| compound | symmetry | system | theory | remark | result |
|---|---|---|---|---|---|
| HfO2 | Pca21, no. 29 | nearest-neighbor O(i)–O(i) pair, charge-state-specific ground-state geometry | HSE06 | not checked against measurements | (2-/0) thermodynamic transition level above the valence band edge 2.28 eV; pressure coefficient of the (0/-2) transition level relative to the valence band maximum 4 meV/GPa; linear pressure coefficient of E_CBM − ε(0/-2) 5 meV/GPa |
| 4H-SiC | P63mc, no. 186 | Cd(Si) defect, site 2b, first coordination shell 4 × C, average site–C distance 1.89 Å | HSE06 | the host's gap may be too narrow | (0/+) thermodynamic transition level above the valence band edge 0.50 eV; (0/+) thermodynamic transition level below the conduction band edge 2.64 eV; (-/0) thermodynamic transition level above the valence band edge 0.94 eV; (-/0) thermodynamic transition level below the conduction band edge 2.20 eV; (2-/-) thermodynamic transition level above the valence band edge 1.40 eV; (2-/-) thermodynamic transition level below the conduction band edge 1.74 eV |
| beta-Si3N4 | P63/m | O on N's site, on the N site with 3 Si neighbours at a mean 1.74 Å, net spin 1 μB at charge -2 and 0 μB at charge -3, in a metastable form at charge -2 | HSE06 | it has rearranged away from the named sites; one charge is never the lowest (negative U) | (3-/2-) thermodynamic transition level above the valence band edge 3.61 eV; (3-/2-) thermodynamic transition level below the conduction band edge 2.15 eV |